formula; functional; remark; eWF [eV]
Ru3Re/amorphous Al2O3; DFT (r2SCAN); "a learned potential made the glass; this method failed a lab check: effective work function on HfO₂"; 4.425
largely disordered Zn3Nb/amorphous ZrO2, interfacial oxygen 4.5 nm⁻²; DFT (r2SCAN); "a learned potential made the glass; this method failed its lab check"; 4.203
largely disordered Pb3Ru/amorphous Al2O3, interfacial oxygen 7 nm⁻²; DFT (r2SCAN); "a learned potential made the glass; this method failed its lab check"; 4.591
crystalline WZr/amorphous ZrO2, interfacial oxygen 2 nm⁻²; DFT (r2SCAN); "a learned potential made the glass; this method failed its lab check"; 3.875
Ir3Bi/amorphous HfO2; DFT (r2SCAN); "a learned potential made the glass; this method failed a lab check: effective work function on HfO₂"; 4.271
largely disordered Zn/amorphous HfSiO4, interfacial oxygen 7 nm⁻²; DFT (r2SCAN); "a learned potential made the glass; this method failed its lab check"; 4.658
crystalline Re3Ni/amorphous ZrO2, interfacial oxygen 2 nm⁻²; DFT (r2SCAN); "a learned potential made the glass; this method failed its lab check"; 4.506
crystalline MoNbN2/amorphous ZrO2, interfacial oxygen 4.5 nm⁻²; DFT (r2SCAN); "a learned potential made the glass; this method failed its lab check"; 4.747